Crystal & Symmetry & Case & Theory & Remark & Result & observed \\
\hline
LaTiAl$_{2}$O$_{6}$ & P4/mmm & - & PBEsol & - & density of states N(E) averaged over approximately E$_{F}$ ± 0.2 eV 0.240 states/eV per atom; near-E$_{F}$ spin polarization 99.92 %; maximum spin magnetic moment on a single atom 0.983 μB & - \\
Cu$_{3}$Al$_{5}$ & Pm & (001)-plane biaxial strain: -2.4% & revPBE+D3(BJ) & - & density of states N(E) averaged over approximately E$_{F}$ ± 0.2 eV 0.287 states/eV per atom & - \\
ordered Ge$_{1.5}$Si$_{1.5}$N$_{4}$ & R3 & (0001)-plane biaxial strain: +1% & PBE & - & electron effective mass 0.33 m_0 & - \\
Tl$_{2}$Y$_{2}$S$_{3}$O & Pm & (001)-plane biaxial strain: -1% & PBEsol & - & volume per atom 23.3 Å³/atom & - \\
CoAl$_{2}$ & P$\bar{3}$m1 & at 8 gigapascals & EAM (force field) & - & volume per atom 12.3 Å³/atom & - \\
AsTaF$_{8}$ & Cmmm & at 1.5 gigapascals & PBE+D3(BJ) & - & volume per atom 14.0 Å³/atom & - \\
ordered Mo$_{0.5}$W$_{0.5}$O$_{3}$ & P4mm & (001)-plane biaxial strain: -0.8% & PBE & - & lattice parameter a 5.288 Å; unit-cell edge length c 4.113 Å; mass per unit volume 5.426 g/cm^3; mean distance to the closest neighbouring atom 1.814 Å; shortest W–neighbor distance in the first coordination shell 1.755 Å; distance from W to its farthest first-shell neighbor 1.904 Å & - \\
Lu$_{4}$AlNbO$_{10}$ & Cc & (001)-plane biaxial strain: +1.5% & r2SCAN+D3(BJ) & - & calculated minimum direct energy gap 3.984 eV & - \\
tetragonal perovskite SrRuO$_{3}$ & I4/mcm & - & PBEsol & - & density of states N(E) averaged over approximately E$_{F}$ ± 0.2 eV 0.541 states/eV per atom; near-E$_{F}$ spin polarization -18.87 %; maximum spin magnetic moment on a single atom 1.103 μB & SrRuO3 (perovskite, Pnma): ordered moment = 1.4 μB (for Ru, neutron diffraction) \\
ZnAl$_{2}$Se$_{4}$ & - & two-dimensional (2D) nanosheet, constrained to the ZnAl$_{2}$S$_{4}$ lattice & SCAN & - & ionisation energy 4.43 eV & - \\
La$_{2}$ZrN$_{2}$S$_{2}$ & P$\bar{6}$m2 & - & MACE-MPA-0 (machine-learned potential) & - & lowest q = 0 optical phonon frequency ν$_{opt}$ (minus sign if imaginary) 12.15 cm⁻¹ & - \\
ZrTi$_{2}$GeO$_{8}$ & P2 & [010] axis strained uniaxially by -1.5% & PBEsol & - & calculated energy gap 2.66 eV & - \\
AgCuSe & Cmcm & - & HSE06 & - & calculated minimum direct energy gap 0.763 eV & - \\
B4P2AsSb & Pmm2 & - & PBEsol & without LO-TO splitting & highest phonon wavenumber at q = 0 (without LO–TO splitting) 733 cm⁻¹ & - \\
zinc-blende MgSe & - & - & r2SCAN & - & volume per atom 26.2 Å³/atom & - \\
Al$_{2}$NP & P3m1 & (0001)-plane biaxial strain: +2% & AM05 & - & lowest q = 0 optical phonon frequency ν$_{opt}$ (minus sign if imaginary) 146.7 cm⁻¹ & - \\